C₄Cd₅Mg₃ (space group P4̄3m) was studied in LDA, where its highest zone-centre vibration of the computed cell equals 482.4 cm⁻¹.

CuO₃Ta (space group C2/m) was studied in r2SCAN, where its highest zone-centre vibration of the computed cell equals 923.8 cm⁻¹.

Within PET-OMat-S (machine-learned potential), Ge₂Ni₂Y (space group Fmmm) is found to have a highest zone-centre vibration of the computed cell of 263.8 cm⁻¹.

Within r2SCAN, HfSe₈Ti₃ (space group P1) is found to have a highest zone-centre vibration of the computed cell of 275.6 cm⁻¹ and an energy of mixing from HfSe2 and TiSe2 in the P21/c structure of 9.652 meV/atom.

Within r2SCAN, Cd₃PbS₆Sn₂ (space group Pm) is found to have a highest zone-centre vibration of the computed cell of 282.7 cm⁻¹.

Bi₂CaOS₃ (space group Cm) was studied in r2SCAN, where its highest zone-centre vibration of the computed cell equals 401.3 cm⁻¹ and its energy of mixing from CaBi2O4 and CaBi2S4 in the C2/m structure equals 69.39 meV/atom.

Within LDA, B₂F₂O₂PbS (space group Cm) is found to have a highest zone-centre vibration of the computed cell of 1069 cm⁻¹.

IrPt₂Sc₃ (space group C2/m) was studied in PBEsol, where its highest zone-centre vibration of the computed cell equals 309.6 cm⁻¹.